Computed values

With RPBE//rev-vdW-DF2, we obtain for the elementary step C₆H₆* → CHCHCHCHCHCH* on the Rh(100) surface an activation barrier from the adsorbed reactant of 1.63 eV and an energy of the transition state relative to the gas-phase reactant of 0.42 eV.
Calculations on the dissociation step *HCOOH → *HCO + *OH on Cl/Ir(111) with 7.8 Cl atoms per nm² already on the surface (slab cell with a surface area of 1.03 nm²) with optB88-vdW//rev-vdW-DF2 (remark: the same calculation in rev-vdW-DF2 missed its lab check on clean surfaces' barriers; the layer rearranges into a higher form than its reference, and a lower one may exist; the search may have missed a lower arrangement of the layer) yield an activation barrier from the adsorbed reactant of 1.08 eV, a reverse activation barrier from the separately adsorbed products of 0.45 eV and an energy of the transition state relative to the gas-phase reactant of 0.72 eV.
Calculations on the reaction Ru(acac)2(CO)2* → Ru(acac)(CO)2* + acac* on Al-terminated RuAl(100) (acac: acetylacetonate) with RPBE//rev-vdW-DF2 (remark: the barrier may be far too high, as the path may not begin at the reactant's lowest pose) yield an activation barrier from the adsorbed reactant of 0.94 eV.
Calculations on the reaction Ru(C6H6)(chd)* → Ru(C6H6)* + chd* on Ru(10-15) precovered with 5.9 CO per nm² (1.69 nm² cell, chd: 1,3-cyclohexadiene) with RPBE//rev-vdW-DF2 (remark: an adsorbate's ring lies on the surface, and has nearly left its metal; the barrier may be too high, as the path starts above the reactants' lowest state; DFT didn't follow the whole path) yield an activation barrier from the adsorbed reactant of 2.36 eV.
Calculations on the reaction Al(CH3)3* → Al(CH3)2* + CH3* on Mo(321) precovered with 5.4 Al per nm² (1.11 nm² cell) with RPBE//rev-vdW-DF2 (remark: an adsorbed state may be short-lived; it may split as it lands; the barrier may be too low, as DFT didn't follow the whole path) yield an activation barrier from the adsorbed reactant of 0.05 eV.